Simulation summary

crystal & symmetry & method & volume [Å³/atom] \\
\hline
KAg23Ni7InF48 & P1 & r2SCAN+U & 13.6 \\